Simulation summary

According to hybrid DFT (HSE06), a Re dopant on a Zn site in wurtzite zinc oxide (charge +2, spin 3/2, about Cs symmetry, nucleus: Zn with 4 O at 1.96 to 2.07 Å, 3.47 Å from the atom with the most spin, mean of 2 alike) (remark: the isotropic part lacks core polarization) has a ⁶⁷Zn principal hyperfine coupling constant (smallest in magnitude) of 3.24 MHz, a principal component of A(⁶⁷Zn) with the second-largest absolute value of 3.25 MHz and a zinc-67 hyperfine interaction along the principal axis of strongest coupling of 4.01 MHz.